- α-cristobalite SiO2(101) with 4.9 single silanols per nm², etch step (*O)3Si(OH) + H2O(g) + H2O(g) → (*O)2Si(OH)2 + *OH + H2O(g) (H2O breaking the Si-O back bond, with a second H2O as the proton's relay), 1.63 nm² cell: transition-state theory on HSE06-D3(BJ)//r2SCAN+rVV10 (remark: r2SCAN+rVV10 missed its lab check on barriers; a higher saddle may lie on the way; the products lie above the transition state) base-10 logarithm of the forward rate constant in s⁻¹ at 25 °C, with the adsorbed state as the initial state -16.6, base-10 logarithm of the forward rate constant in s⁻¹ at 250 °C, with the adsorbed state as the initial state -4.3, base-10 logarithm of the forward rate constant in s⁻¹ at 600 °C, with the adsorbed state as the initial state 2.3
- Si(001)-(2×1) with all other surface sites capped by H, reaction PH3(g) → PH2* + H* (dissociative adsorption) at the two atoms of one dimer (bare Si and bare Si), surface cell area 2.36 nm²: transition-state theory on RPBE//r2SCAN+rVV10 (remark: r2SCAN+rVV10 missed its lab check on barriers) base-10 logarithm of the rate constant (s⁻¹) at 800 °C, with the adsorbed state as the initial state 10.2, base-10 logarithm of the rate constant (s⁻¹) at 1000 °C, with the adsorbed state as the initial state 10.6
- H-covered Si(111) surface, apart from the reacting sites, reaction CH3* + H* → CH4(g) (recombinative desorption) at two neighbouring top atoms (Ge-CH3 and Ge-H), surface cell area 1.15 nm²: transition-state theory on RPBE//r2SCAN+rVV10 (remark: r2SCAN+rVV10 missed its lab check on barriers; a state with two lone dangling bonds may have a lower, spin-polarized form) log10 k (k in s⁻¹) at 400 °C -4.3, log10 k (k in s⁻¹) at 600 °C -0.3, log10 k (k in s⁻¹) at 800 °C 2.3, log10 k (k in s⁻¹) at 1000 °C 4.0